Computed values

At the ωB97X-D3(BJ) level, the saddle point of the gas-phase Ga(C₂H₅)₃ + CH₃C(O)OH → Ga(CH₃C(O)O)(C₂H₅)₂ + C₂H₆ protolysis step (on the singlet potential energy surface) shows a H···C separation in the nascent bond of 1.45 angstrom and a Mayer's bond order for the nascent hydrogen-carbon bond of 0.40.

At the ωB97X-D3(BJ) level, the initial complex formed between In(CH₃)₂(OH) and H₂O in the gas phase before protolytic cleavage to In(CH₃)(OH)₂ and CH₄ (in the singlet electronic state) shows a d(H–C) for the bond formed by the reaction of 3.42 angstrom and a Mayer bond order of the H–C bond formed in the reaction of 0.00.

At the ωB97X-D3(BJ) level, the transition state of the gas-phase reaction Hf(MeCp)2(CH3)2 + Si(OH)(CH3)(OSiH3)2 → Hf(OSi(CH3)(OSiH3)2)(MeCp)2(CH3) + CH4 (singlet path; second reactant: a molecular model of a silanol beside a methyl; surface modeled: a low-k organosilicate) shows a H···C separation in the nascent bond of 1.57 angstrom and a Mayer's bond order for the nascent hydrogen-carbon bond of 0.29.

According to ωB97X-D3(BJ), the activated complex in the gas-phase protolytic reaction between Ga(C₂H₅)₃ and HBr that yields Ga(C₂H₅)₂Br and C₂H₆ (on the singlet potential energy surface) has a H···C separation in the nascent bond of 1.65 angstrom and a Mayer's bond order for the nascent hydrogen-carbon bond of 0.19.